When InCuAg₂ (space group F-43m) is calculated with r2SCAN, the calculated band gap is 0.00 eV. When Sc2InS (space group C2/m) is calculated with r2SCAN, the volume is 20.9 Å³/atom. We ran r2SCAN on GaInCu₂Se₂Te₂ (space group C2) (-3% equibiaxial strain in (001)) and found that its longest distance from Se to its first shell of neighbours is 2.631 Å and its strain normal to the (001) plane is 2.474 %. We ran rSCAN on RuScLa (space group P4/nmm) and found that its density of states within about 0.2 eV of the Fermi level is 0.709 states/eV per atom.